DFT results

With r²SCAN+U+rVV10 shifted to the HSE06 gap, we obtain for Cr3SeI6Br (P3m1) a RI (long-wavelength limit) of 2.64, an optical dielectric constant of 6.98, a refractive index at 589 nm of 3.44, a birefringence Δn at long wavelengths of 0.147, a double refraction for 589 nm light of 0.077 and a threshold energy for direct absorption of 1 per micrometer of 1.72 eV. Calculations on LaTiSb2 (P4/nmm, No. 129) with r2SCAN yield a mean Ti spin moment together with the spin it induces in its surroundings of 1.23 Bohr magnetons. Calculations on Ba2Zn6Si3 (P-62m, No. 189) with r2SCAN yield a Ba 5d partial density of states at the Fermi level per eV per Ba atom of 0.56, a Zn 3d partial density of states at the Fermi level per eV per Zn atom of 0.006 and a Si 3p partial density of states at the Fermi level per eV per Si atom of 0.18. With r2SCAN, we obtain for Na4BiIn3S8 (R-3m, No. 166) a theoretical E_g (with SOC) of 1.61 eV. With r2SCAN, we obtain for SrAgAu (C2/m, No. 12) a compression modulus of 56 GPa. Calculations on Cu5Au4Zn (C2/m, No. 12) with r2SCAN yield a maximum ρλ over the transport axes of 10.1 ×10⁻¹⁶ Ω m². With r²SCAN+rVV10, we obtain for K3Na3PbCl8 (R-3m, No. 166) a valence-band separation E_v1 − E_v2 of 1.09 eV. With r2SCAN, we obtain for ScHfIrPt (F-43m, No. 216) a density of states at the Fermi energy of 0.65 per eV per atom. With r2SCAN, we obtain for MgNi2Al3 (P4/mmm) an unscreened free-carrier plasma energy ħω_p of 6.19 eV, a lowest bare plasma energy over all polarisations of 5.20 eV, a lowest plasmon energy ħω_pl of 16.71 eV, a plasmonic quality factor −ε_1/ε_2 at 633 nm of 0.51, a percentage of solar radiation absorbed by an opaque slab of 33 % and a luminous transmittance T_lum for a 10 nm thin film of 28 %. Calculations on TlLaS2 (R-3m, No. 166) with r²SCAN+SOC yield a r2SCAN gap with SOC of 2.23 eV. Calculations on C26H34Cl2N6O4 (P-1, No. 2) with HSE06 yield a theoretical energy gap of 4.00 eV. Calculations on Rb3Tl3PuBr8 (R-3m, No. 166) with r²SCAN+U yield an abs(m_spin) on Pu (SOC) of 5.37 Bohr magnetons and a net spin moment with SOC of 5.79 μB per formula unit. Calculations on BiCrO3 (Pnma) with r²SCAN+U yield a compression modulus of 191 GPa. Calculations on Ir5Pt (P4/mmm, No. 123) with r2SCAN yield a ⟨ε_2^inter⟩ (800–2500 nm) of 76. With r2SCAN, we obtain for Mg2AuIn2 (I4/mmm) a formation energy from the elements of -0.29 eV per atom. With r²SCAN+rVV10, we obtain for CsCrP2O2Se5 (P1, No. 1) a volume per atom of 24.7 Å³ per atom. With HSE06, we obtain for SrNb2O3(PO4)2 (R-3m) a theoretical energy gap of 3.38 eV. With r2SCAN, we obtain for Mg3TaPt12 (P4/mmm, No. 123) an unscreened free-carrier plasma energy ħω_p of 4.14 eV, a lowest bare plasma energy over all polarisations of 3.33 eV, a lowest plasmon energy ħω_pl of 21.54 eV, a plasmonic quality factor −ε_1/ε_2 at 633 nm of 0.01, a percentage of solar radiation absorbed by an opaque slab of 37 % and a luminous transmittance T_lum for a 10 nm thin film of 12 %. With r²SCAN+rVV10, we obtain for La2CuTe4 (P2_1, No. 4) an occupation n_5d per La atom of 2.0, an occupation n_4f per La atom of 0.2, a DOS-weighted average of E − E_F over occupied La 4f states of -2.12 eV, an occupation n_3d per Cu atom of 9.8, a DOS-weighted average of E − E_F over occupied Cu 3d states of -3.00 eV and an occupation n_5s per Te atom of 1.7. Calculations on Sc2MgZr4 (Cmmm, No. 65) with r2SCAN yield an ε_1 at 633 nm of -2.9 and an imaginary part of the dielectric function at 633 nm of 20. With r²SCAN+U, we obtain for KCe2NbO6 (C2/m) an electron effective mass along b of 2.4 m₀, an electron m* at 14° relative to the a–b plane normal of 5.0 m₀ and an effective electron mass at 14° to the a direction of 26 m₀. Calculations on YSc6Se8 (Fm-3m, No. 225) with r2SCAN yield a volume per atom of 21.8 Å³ per atom. Calculations on Ti5Mn4Fe (P4/mmm, No. 123) with r2SCAN yield a site-projected magnetic moment of Fe of 1.55 Bohr magnetons. Calculations on Rb6HgO4 (P6_3mc, No. 186) with r2SCAN yield an occupation n_4p per Rb atom of 6.0, a centre of gravity of the occupied Rb 4p states with respect to the top of the valence band of -10.80 eV, an occupation n_5d per Hg atom of 9.9, a centre of gravity of the occupied Hg 5d states with respect to the top of the valence band of -5.22 eV, an occupation n_2p per O atom of 5.3 and a centre of gravity of the occupied O 2p states with respect to the top of the valence band of -0.54 eV.